{"compound": "FeCoPd6", "space_group": "P4/mmm", "system": "(100) surface", "method": "r2SCAN", "surface energy per unit area [J/m^2]": 1.75}